Formula  Symmetry  System  Theory  Average κL at room temperature (HSE06, BTE) [W/(m K)]  Lowest principal lattice thermal conductivity (LTC) at room temperature from an HSE06 phonon BTE calculation [W/(m K)]  HSE06 Boltzmann-transport lattice thermal conductivity anisotropy (highest/lowest direction) at room temperature  Phonon ⟨Γ/ω⟩ at room temperature (HSE06, BTE) [%]  off-diagonal share of the lattice thermal conductivity at room temperature in an HSE06 BTE calculation [%]
trigonal Mg₂SnCN₄  P3̄m1  temperature: 300  Boltzmann equation in the hybrid HSE06  12.64  8.22  1.81  1.78  2.38
orthorhombic BeSiO₃  Ibam  temperature: 300  Boltzmann equation in the hybrid HSE06  30.60  26.03  1.43  0.84  1.66